r2SCAN run on InGaZnO4 with an amorphous structure, O atom (bonded to 1 In, 1 Ga and 1 Zn; to 1 In, 2 Ga and 1 Zn without the defect; 3.60 Å from the defect) at interstitial H (charge -1; as a hydroxyl; nearest metals Ga at 2.5 Å, In at 2.7 Å, In at 2.9 Å, In at 2.9 Å and Zn at 3.0 Å) (remark: not checked against measurements; a learned potential made the glass; it may ionize in a larger cell; metals trap two of the electrons, and in HSE06 such forms are almost never as stable as charge +1; includes a lasting rearrangement of the glass; without the cell's charged background, about 0.2 eV higher per unit of positive charge; with the core hole its sign may differ) finished: initial-state O 1s binding-energy shift (relative to its element's mean in the defect-free film) = -0.27 eV, initial-state O 1s binding-energy shift (relative to the same atom without the defect) = -0.07 eV